DFT results

Ta2Ga (space group P63/mmc) by GGA-PBEsol -> E_form -0.14 eV/atom
Mg3STe2 (space group P-3m1), (10-10) in-plane biaxial strain of +1% by r²SCAN -> strain energy Es 1.657 meV/atom, average in-plane stress (σxx + σyy)/2 (tensile > 0) 1.119 GPa
Li2TaBiO6 (space group R3) by LDA (remark: doubtful) -> reciprocal of the direction-averaged inverse hole effective mass 2.003 mₑ
SrPdAg4 (space group P-6m2) by PET-OMat-S (machine-learned potential) -> lowest optical phonon frequency at Γ (imaginary shown as negative) 55.52 1/cm
TiSn3S8 (space group P2/m) by rVV10 -> arithmetic mean of the Voigt and Reuss shear moduli 20.22 GPa, E_Hill 51.31 GPa, VRH Poisson's ratio 0.269
SrNiCuSi (space group R3m) by r²SCAN (remark: doubtful) -> bare c-axis plasma frequency ωp,c 1.405 eV, c-axis resistivity–mean free path product 110.2 10⁻¹⁶ Ω m²
potassium nitrite (KNO2) (space group Amm2) by MACE-MPA-0 (machine-learned potential) (remark: doubtful: it relaxed to a cell whose proportions differ from the given one's by over 8%) -> E_form -1.06 eV/atom; vs observed: KNO2 (phase not stated): formation enthalpy -88.5 kcal/mol, or -0.959 eV/atom (298 K)
Mg2SiSe4 (space group Fd-3m) by r²SCAN (remark: doubtful) -> εs 13.4